Calculated properties

When V2AlC MAX phase in P63/mmc is calculated with MS2, the density of states within about 0.4 eV of the Fermi energy is 0.548 states/eV per atom.
When a neutral germanium vacancy defect (Vac_Ge) in MoGeSi in #107 (periodic cell with 27 atoms) is calculated with PBE, the density of states within about 0.4 eV of the Fermi energy is 0.405 states/eV per atom.
We ran GFN1-xTB (tight binding) on Sb substituting for Si (next to 2 C) in Si4CGe3 in Amm2 (1 in 16) and found that its density of states within about 0.4 eV of the Fermi energy is 0.183 states/eV per atom.
When a neutral indium vacancy defect (Vac_In) (site 1 of 2) in In2GaSb3 in #156 (periodic cell with 24 atoms) is calculated with r2SCAN, the density of states within about 0.4 eV of the Fermi energy is 0.338 states/eV per atom.
We ran PBE on Zr2TiN3 in #164 and found that its density of states within about 0.4 eV of the Fermi energy is 0.343 states/eV per atom.
When neutral tungsten on the molybdenum site (W_Mo) (site 2 of 2) in WMo4C5 in #38 (periodic cell with 30 atoms) is calculated with optB88-vdW, the density of states within about 0.4 eV of the Fermi energy is 0.200 states/eV per atom.
We ran r2SCAN on Sc substituting for Zr (site 1 of 2) in Zr2TaNbN4 in Pmm2 (25% Sc) and found that its density of states within about 0.4 eV of the Fermi energy is 0.325 states/eV per atom.
We ran PBE+D3(BJ) on a neutral O interstitial in Pt4SSe4Te3 in P3m1 (36-atom cell) and found that its density of states within about 0.4 eV of the Fermi energy is 0.309 states/eV per atom.